Calculated properties

IrSn$_2$ (Fm-3m), (111) face, 14.7 Å slab / DFT (PBEsol) / mean NN distance: 2.728 angstrom / vertical distance between the film's topmost and bottommost nuclei: 12.76 angstrom / minimum atomic pair distance r$_{min}$: 2.697 angstrom
TaCu (R-3m), (11-20) face, 5.5 Å slab / DFT (PBEsol) / mean NN distance: 2.547 angstrom / vertical distance between the film's topmost and bottommost nuclei: 3.873 angstrom / minimum atomic pair distance r$_{min}$: 2.493 angstrom